DFT results

## Ca₂PbSrBa₄Se₆S₂ [P1, no. 1]
r²SCAN results
alloy formation enthalpy from the P1 parent compounds Ba₂SrCaSe₃S and Ba₂PbCaSe₃S: 0.496 meV/atom